| Crystal | Case | Method | Remark | Binding energy E_b of the rhodium 3d5/2 level with respect to the Fermi energy after calibration to one experimental line [eV] | ΔE_B(Rh 3d5/2) relative to the substrate line [eV] | Initial-state part of BE(Rh 3d5/2) − BE(substrate Rh 3d5/2) [eV] | Final-state term of ΔE_B(Rh 3d5/2) relative to the substrate peak [eV] |
|---|---|---|---|---|---|---|---|
| Rh(111) (clean surface) | surface Rh atom (bonded to 9 Rh, and to Cl and Hf of the adsorbate; 0.1 Å above the adsorbate-free surface's top heavy atom; one of 2 alike) beside intact adsorbed HfCl4, adsorbed at a surface density of 1.01 × 10¹⁴ per cm² | r2SCAN ΔSCF on r2SCAN+rVV10 geometries | its lab check passed, but had no case like this | 306.95 | -0.27 | -0.37 | 0.10 |